Computed values

hcp silver (space group P6_3/mmc), under biaxial strain of +1% in the (11-20) plane
functional: HSEsol
remark: without LO-TO splitting
maximum zone-center phonon frequency (no LO-TO splitting): 170 cm^-1

AlGa5P4Sb2 (space group Pmm2)
functional: PET-OMat-S (machine-learned potential)
incompressibility: 62 GPa

Mg2Zn3CdS2Se4 (space group P1)
functional: DFT-r2SCAN
average volume per atom: 24 A^3/atom

hexagonal Pd2Ge (space group P-62m), under biaxial strain of -1% in the (0001) plane
functional: DFT-r2SCAN
remark: without LO-TO splitting
maximum zone-center phonon frequency (no LO-TO splitting): 243 cm^-1

Zn2CdS3 (space group I-4m2)
functional: DFT-r2SCAN
mean κ_lat (T = 300 K): 11.63 W/m-K
κ_ph(300 K) perpendicular to the c axis: 12.83 W/m-K
average lattice thermal conductivity of the isotopically pure crystal at 300 K: 12.35 W/m-K

MgBaO2 (space group P3_121)
functional: DFT-HSE06
theoretical E_g: 4.7 eV

Co3Ta4 (space group P6/mmm)
functional: HSE12s+SOC
near-Fermi-level density of states (DOS, window half-width ≈ 0.2 eV): 0.621 states/eV per atom

barium indate (Ba2In2O5) (space group Ima2), under biaxial strain of +2% in the (001) plane
functional: DFT-PBEsol
strain energy E_s: 7.294 meV/atom
half-trace of the in-plane stress tensor (compression negative): 3.394 GPa